MoNaO6Re2 (#2), nonmagnetic calculation by r2SCAN meta-GGA -> volume 11.7 Å³ per atom
Mg2ScSi2 (#26) by r2SCAN meta-GGA -> volume 18.8 Å³ per atom